Computed values

r2SCAN-D4//ωB97X-D3(BJ) predicts that the gas-phase ligand exchange via proton transfer TaF5 + (CH3)2NNH2 → Ta(CH3N(CH3)NH)F4 + HF (remark: the same calculation in ωB97M-V missed its lab check on transition metals' reaction enthalpies) has a reaction enthalpy ΔHr (298 K) of 25.4 kJ/mol. ωB97M-V//ωB97X-D3(BJ) gives the gas-phase reaction Si(CH3)3(OCH3) + B(OH)(OSiH3)2 → Si(CH3)3(OB(OSiH3)2) + CH3OH (second reactant: a molecular model of boron's hydroxyl; surface modeled: silica) (remark: not checked against measurements) a reaction enthalpy ΔHr (298 K) of -10.1 kJ/mol, a ΔG_rxn (100 °C, 1 bar) of -2.9 kJ/mol, a ΔG_rxn (200 °C, 1 bar) of -0.5 kJ/mol, a ΔG_rxn (300 °C, 1 bar) of 2.0 kJ/mol and a ΔG_rxn (400 °C, 1 bar) of 4.6 kJ/mol. ωB97M(2)//PBE0-D3(BJ) gives the gas-phase reaction Al(N(CH3)2)2(acac) → Al(CH3C(O)CHC(CH2)O)(N(CH3)2) + HN(CH3)2 (acac: acetylacetonate) (remark: not checked against measurements) a heat of reaction, ΔH, at 298 K of 176.7 kJ/mol. r2SCAN-D4//ωB97X-D3(BJ) predicts that the gas-phase oxidative addition Ir(acac)(cod) + HCl → IrH(acac)(cod)Cl (acac: acetylacetonate, cod: 1,5-cyclooctadiene) (remark: the same calculation in ωB97M-V missed its lab check on transition metals' reaction enthalpies) has a reaction enthalpy ΔHr (298 K) of -69.5 kJ/mol. PBE0-D3(BJ)//ωB97X-D3(BJ) gives the gas-phase protolysis WH2Cp2 + CH3OH → WH(CH3O)Cp2 + H2 (remark: the same calculation in ωB97M-V missed its lab check on transition metals' reaction enthalpies) a reaction enthalpy ΔHr (298 K) of 20.9 kJ/mol. r2SCAN-D4//PBE0-D3(BJ) gives the gas-phase reaction Ge(OEt)4 + NH3 → Ge(NH2)(OEt)3 + EtOH (remark: not checked against measurements) a ΔrH(298 K) of 30.1 kJ/mol. ωB97M(2)//PBE0-D3(BJ) gives the gas-phase reaction BiH3 → BiH + H2 (remark: not checked against measurements; spin-orbit coupling is treated only roughly) a ΔrH(298 K) of 17.3 kJ/mol. PBE0-D3(BJ)//ωB97X-D3(BJ) predicts that the gas-phase formation of WO(HCOO)Cl3 and HCl from WOCl4 and HCOOH by protonolysis (remark: the same calculation in ωB97M-V missed its lab check on transition metals' reaction enthalpies) has a reaction enthalpy ΔHr (298 K) of 4.1 kJ/mol. CCSD(T)//PBE0-D3(BJ) gives the gas-phase reaction RuCp(allyl)(CO) + NH3 → Ru(allyl)(NH2)(CO) + CpH (remark: not checked against measurements) a ΔrH(298 K) of 232.3 kJ/mol. r2SCAN-D4//PBE0-D3(BJ) gives the gas-phase reaction VH4 + NH3 → VH3(NH2) + H2 (remark: not checked against measurements) a ΔrH(298 K) of -148.8 kJ/mol. optB88-vdW//PBE0-D3(BJ) gives the gas-phase reaction SiH3OCH(CH3)2 → CH3CHCH2 + SiH3OH (remark: not checked against measurements) a heat of reaction, ΔH, at 298 K of 60.5 kJ/mol. ωB97M-V//PBE0-D3(BJ) gives the gas-phase reaction Al(CH3CH(CH3)O)(C2H5)2 → Al(CH3CH(CH3)O)(C2H5)(CH2) + CH3 (remark: not checked against measurements) a heat of reaction, ΔH, at 298 K of 346.0 kJ/mol.